As measured, LiMgBN2 (tetragonal) has a density of 1.81 g/cm³ (X-ray density). With vdW-DF3-opt2, we obtain for LiMgBN$_2$ [No. 119] a density ρ of 1.84 g/cm3 and an energy relative to competing phases of 8 meV atom⁻¹.

With DFT (PBEsol), we obtain for HfTi$_2$ [No. 191] a magnetic moment of 0.00 μB per atom.

Calculations on ScRhCu$_3$Zn [No. 160] with linear response in PBEsol yield a λ$_e$-ph of 0.42.

With DFT (PBEsol), we obtain for HfZnAl$_2$ [No. 123] a phonon contribution to the resistivity at T = 300 K along the best-conducting axis of 5.67 μΩ·cm, a ρ$_{max}$/ρ$_{min}$ over crystal directions of 1.21, a resistivity due to phonon scattering at 77 K, calculated with Ziman's formula of 0.81 μΩ·cm, a temperature coefficient of resistivity (TCR) due to electron-phonon scattering at 300 K of 0.38 % per K, a Drude relaxation time at 300 K of 22.9 fs and an unscreened plasma energy ħω_p calculated with the PBEsol functional of 5.78 eV.

With HSE06 hybrid DFT, we obtain for InGa$_3$SeS$_3$ [No. 160] a computed minimum vertical gap between the valence and conduction bands of 1.97 eV.

With r2SCAN meta-GGA, we obtain for TaNbC [No. 156] a density ρ of 11.33 g/cm3, an energy relative to competing phases of 3 meV atom⁻¹, a cohesion energy of 7.98 eV atom⁻¹ and a DOS at the Fermi level of 0.23 per eV per atom.

With HSE06 hybrid DFT, we obtain for RaAc$_2$Sn$_2$GeO$_{10}$ [No. 123] a magnetic moment of 0.00 μB per atom.

With r2SCAN meta-GGA, we obtain for L12 FeNi$_3$ a root-mean-square Fermi speed ⟨v_F²⟩^(1/2) of 5.80 10⁵ m/s and a squared plasma energy (ħω_p)² of the majority spin channel less that of the minority channel of 35.0 eV².